compound  symmetry  case  theory  remark  result
Cs2NaInBr3Cl3  Fmm2  -  MACE-MPA-0 (machine-learned potential)  -  volume per atom 33.9 Å3/atom
mercury(I) nitrite (HgNO2)  P2_1/c  -  r²SCAN+D4  -  calculated minimum direct energy gap 2.327 eV
Hf3Ni2Ga  P4/mmm  -  vdW-DF-cx  doubtful: it includes the strain energy of another functional's geometry  enthalpy of formation -0.43 eV per atom
Ca2Mg2Au4AlGa  C222  -  hybrid DFT (HSE06)  -  density of states within about 0.4 eV of the Fermi energy 0.384 states/eV per atom; largest normal-mode wavenumber at the simulation cell's Brillouin-zone center 308.5 1/cm; ΔH_mix relative to CaMgAu2Al (I-4m2) and CaMgAu2Ga (I-4m2) -0.882 meV atom⁻¹
MgCdS2  I-42d  -  hybrid DFT (HSE06)  -  volume per atom 24.0 Å3/atom
Al6P2AsSb3  P3m1  (11-20) plane strained biaxially by +3%  DFT (r2SCAN)  -  volume per atom 26.3 Å3/atom
RhCuTe4  P2/m  at 8 GPa  hybrid DFT (HSE06)  without LO-TO splitting  highest-frequency Γ mode without LO–TO splitting 246 1/cm
CoPtSi4  R-3m  -  hybrid DFT (HSE06)  -  enthalpy of formation -0.44 eV per atom